Calculated properties

The (211) surface of tetragonal Mn2B (I4/mcm) was studied in r2SCAN, where its WF equals 4.65 eV.
Within r2SCAN+U+rVV10, MoOBr3 (P42nm) (remark: the magnetic order is undecided) is found to have a largest atomic magnetic moment of 0.45 μB, a saturation magnetic polarisation Js of 0.09 T and an energy gain of the FM state over the most stable alternative spin configuration of 0.0 meV per magnetic atom.
Within r2SCAN+rVV10, CuMoTe₂S₆ (P2₁/m) is found to have a largest atomic magnetic moment of 0.64 μB, a saturation magnetic polarisation Js of 0.00 T and a magnitude of the spin polarization at the Fermi level of 0.00 %.
Ta₃C (Immm) was studied in r2SCAN, where its ΔEf equals -0.34 eV per atom.
LiMoO3 (R3c) was studied in vdW-DF3-opt2, where its V/N equals 10.3 Å³ per atom.
TiO(NO₃)₂ (C2/m) was studied in r2SCAN+rVV10, where its calculated direct gap Eg^dir equals 2.87 eV.
Within r2SCAN, the (1 0 1) surface of CaPdSn (Pnma) is found to have a surface energy γ of 0.76 J m⁻².
SrRhAl (P2₁3) was studied in r2SCAN, where its crystallographic density Dx equals 4.94 g/cm3, its energy relative to competing phases equals 214 meV/atom, its cohesive energy of the solid equals 4.17 eV per atom and its density of states at the Fermi level equals 0.48 per eV per atom.
Mo4B (P4/mbm) was studied in r2SCAN, where its crystallographic density Dx equals 9.64 g/cm3, its energy relative to competing phases equals 95 meV/atom, its cohesive energy of the solid equals 5.86 eV per atom and its density of states at the Fermi level equals 0.56 per eV per atom.
Within r2SCAN, the (112) surface of Ni4Pd3Cu (P4mm) is found to have a surface energy γ of 1.67 J m⁻².
HoCu2O4 (C2/c) was studied in r2SCAN, where its V/N equals 10.7 Å³ per atom.
ZrNbMoS5 (Cmcm) was studied in r2SCAN+rVV10, where its ΔEf equals -1.36 eV per atom.
Within r2SCAN, NaSrHgCdGeBi (P2₁/m) is found to have a rigidity modulus of 22 GPa and a Young's modulus of 56 GPa.
ordered Hf₀.₅Zr₁.₅C (R3̄m) was studied in r2SCAN, where its ΔEf equals -0.75 eV per atom.
Within r2SCAN+rVV10, Bi2PoTeSe (R-3m) is found to have a ΔEf of -0.31 eV per atom.
Within r2SCAN, the (110) surface of Mn2CuGa (Fm-3m) is found to have a WF of 4.49 eV.
Within r2SCAN+U, FeF₅ (I4₁md) is found to have a crystallographic density Dx of 3.43 g/cm3.
CuAgC (P6₃/mmc) was studied in r2SCAN, where its ΔEf equals 0.30 eV per atom.
Within r2SCAN, the (1 0 1) surface of Fe₂Ru₂CuGa₇ (C2) is found to have a surface energy γ of 1.25 J m⁻².
Within r2SCAN, Zn₃Ti₂N₄ (Cm) is found to have a V/N of 12.4 Å³ per atom.
Within r2SCAN, CaIrO₃F (Pnn2) is found to have a V/N of 11.8 Å³ per atom.
BaCoPtO4 (Pmmn) was studied in r2SCAN+U, where its V/N equals 14.5 Å³ per atom.
Within r2SCAN+rVV10, La2V5Sb3 (Cmcm) (remark: the magnetic order is undecided) is found to have a largest atomic magnetic moment of 2.36 μB, a saturation magnetic polarisation Js of 0.00 T and a magnitude of the spin polarization at the Fermi level of 0.00 %.
RuWO₄ (P2₁) (double counting: following, bands: r2scan, kelvin: 600) was studied in r2SCAN+DMFT at 600 K, paramagnetic, where its largest long-time local moment (z component, paramagnetic DMFT) equals 0.02 μB and its maximum root-mean-square z component of the instantaneous local moment in DMFT equals 1.18 μB.
Cu₄VO₄ (Cmcm) was studied in r2SCAN+U, where its V/N equals 11.7 Å³ per atom.
Mn₂Hf₃MoN₃ (Cmme) was studied in r2SCAN, where its crystallographic density Dx equals 11.36 g/cm3, its energy relative to competing phases equals 82 meV/atom, its cohesive energy of the solid equals 6.27 eV per atom and its density of states at the Fermi level equals 0.43 per eV per atom.
CuF₂ (Pbca) was studied in r2SCAN, where its total magnetic moment per atom equals 0.00 Bohr magnetons per atom.
LuOsPd (P1) was studied in r2SCAN, where its ΔEf equals -0.62 eV per atom.
Within r2SCAN, Ca2La2O5 (P-3) is found to have a crystallographic density Dx of 5.15 g/cm3, an energy relative to competing phases of 54 meV/atom and a cohesive energy of the solid of 6.34 eV per atom.
Within r2SCAN, ScGaO₂ (R3̄m) is found to have a bulk modulus K of 125 GPa.
CoGaAl₂ (Cm) was studied in PET-MAD, harmonic, on a structure that the potential relaxed and DFT didn't, where its MLIP-predicted lowest ω_opt(Γ) (< 0 if imaginary) equals 84 cm⁻¹, its highest Γ-point phonon frequency without LO-TO splitting (machine-learning potential) equals 407 cm⁻¹, its lowest vibrational wavenumber among modes that double the unit cell (machine-learned force field, negative when imaginary) equals 55 cm⁻¹, its wavenumber of the largest imaginary mode from a machine-learned force field (written as negative, 0 if absent) equals 0 cm⁻¹, its MLIP maximum phonon frequency equals 426 cm⁻¹ and its average phonon frequency from a machine-learning interatomic potential equals 231 cm⁻¹.
DyVO₄ (I4₁/amd) was studied in r2SCAN, where its crystallographic density Dx equals 5.79 g/cm3 and its energy relative to competing phases equals -203 meV/atom.